1. a-Al2O3 with 7.2 F/nm², full inhibitor layer of aniline (bound by aniline → aniline*), 1.11 nm² surface unit cell, packing density 0.9 molecules/nm²: r2SCAN+rVV10 (remark: one more molecule would fit; one patch of a glass that a learned potential made; the slab has a lower form) van der Waals surface coverage 0.36, largest gap diameter 7.4 Å, ⟨z_top⟩ of the adsorbed molecules relative to the surface 1.7 Å